Simulation summary

W (110), bare, reaction HfCl4 → HfCl3* + Cl* at a full inhibitor layer of p-toluidine (bound by toluidine → C7H8N* + ½ H2; 2.0 per nm²), supercell area of 1.48 nm² by r2SCAN+rVV10 (remark: an unconfirmed saddle) -> length of the reacting Hf–Cl bond in the transition-state structure 3.15 Å, length of the reacting Cl–W bond in the transition-state structure 2.69 Å
Cu (111), bare, reaction HfCl4 → HfCl3* + Cl* at a full inhibitor layer of hexafluoroacetylacetone (enol) (bound by Hhfac → C5HO2F6* + ½ H2; 2.7 per nm²), less one molecule per cell,, supercell area of 1.48 nm² by r2SCAN+rVV10 (remark: the inhibitors move aside, over an unknown barrier) -> length of the reacting Hf–Cl bond in the transition-state structure 3.20 Å, length of the reacting Cl–Cu bond in the transition-state structure 2.34 Å